[r2SCAN meta-GGA] tetragonal MgHgGe2P4 (I-4): m_e* = 0.13 mₑ
[DFT (PBEsol)] cubic Nb4Rh4Sn3Sb (P-43m), -1% biaxial strain in the (111) plane: density of states within about 0.4 eV of the Fermi energy = 0.837 states/eV per atom, ΔE vs. the undeformed cell = 3.176 meV/atom, average of the two in-plane principal stresses (tension taken as positive) = -2.700 GPa
[rigid-ion Morse (force field)] trigonal Zn2TiO4 (P-3m1): min. optical phonon freq. at Γ (imag. as negative) = -69.67 1/cm
[r2SCAN meta-GGA] KRbAl2O4 (I-4): density = 3.368 g cm⁻³, avg. NN distance r_NN = 2.032 angstrom, unit cell dimension a = 5.540 angstrom, c-axis length = 7.792 angstrom, average distance from Rb to its 4 nearest neighbors = 2.863 angstrom, average distance from K to its 4 nearest neighbors = 2.849 angstrom
[DFT (PBEsol)] Ba2ZrHfO6 (Fm-3m): volume per atom = 14 Å³ per atom
[EAM (force field)] monoclinic Ag2AuCu2 (Cm) (remark: doubtful: it relaxed to a cell whose proportions differ from the given one's by over 8%): volume per atom = 15 Å³ per atom
[HSE06 hybrid DFT] tetragonal Nb2CoAl8 (P4/mmm): calculated energy band gap = 0.0 eV
[LAK] GePbSi3C4Sn (P1) (remark: doubtful: it includes the strain energy of another functional's geometry): formation energy from the elements = 0.5 eV/atom
[DFT (PBEsol)] BaZn2Si (R-3m): Debye temperature from elastic constants = 233.2 K
[r²SCAN+SOC] orthorhombic TaW3Mo4 (Pmmm): volume per atom = 16 Å³ per atom
[non-SCC DFTB (tight binding)] cubic BN (F-43m), -1.2% uniaxial strain along [001]: ΔE vs. the undeformed cell = 1.797 meV/atom, uniaxial stress (tension positive) = -7.585 GPa
[EAM (force field)] rhombohedral Cu3Co (R-3m): second-order elastic constant C11 = 219.1 GPa, second-order elastic constant C12 = 107.8 GPa, second-order elastic constant C13 = 76.43 GPa, second-order elastic constant C33 = 251.3 GPa, second-order elastic constant C44 = 23.92 GPa
[DFT (PBEsol)] InScGaAl2N5 (Cm): calculated minimum direct energy gap = 2.004 eV
[PET-OMat-S (machine-learned potential)] rhombohedral CsBiS2 (R3m): volume per atom = 31 Å³ per atom
[r²SCAN+D3(BJ)] orthorhombic Ti2Nb2SeS (Imma), +1.12% shear strain between [010] and [001]: avg. NN distance r_NN = 2.565 angstrom, minimum distance from Nb to its nearest neighbors = 2.578 angstrom, longest center-to-vertex distance in the Nb coordination polyhedron = 3.325 angstrom
[TM] trigonal CsKCd2P2 (P-3m1): m_e* = 0.07 mₑ
[MACE-MPA-0 (machine-learned potential)] rhombohedral LaNiCuGa (R3m), -1.5% uniaxial strain along [1-100]: ΔE vs. the undeformed cell = 1.278 meV/atom, uniaxial stress (tension positive) = -1.439 GPa
[PET-OMAD-S (machine-learned potential)] Ca3BiBrCl2 (P4/mmm): second-order elastic constant C44 = 14.67 GPa, Poisson's ratio ν_H in the Hill approximation = 0.243, v_L (polycrystal) = 4.051 km/s, polycrystalline transverse sound velocity = 2.360 km/s, Debye temperature from elastic constants = 249.0 K
[B1WC] cubic Na3TeF (Pm-3m): calculated minimum direct energy gap = 3.533 eV
[HSE06 hybrid DFT] rhombohedral LiSc2NbO6 (R3), +1.5% biaxial strain in the (0001) plane: volume per atom = 12 Å³ per atom
[MS1] orthorhombic Mg2Be3S4Se (Imm2) (remark: doubtful: it includes the strain energy of another functional's geometry): formation energy from the elements = -1.2 eV/atom
[WC] cubic RbMgCl3, -0.5% biaxial strain in the (110) plane: calculated energy band gap = 4.1 eV
[RPA@r²SCAN] tetragonal CaIrCoSi2 (I-4m2): formation energy from the elements = -0.7 eV/atom
[PBE0] rhombohedral Al5P2As2Sb (R3m), at 6 GPa: volume per atom = 22 Å³ per atom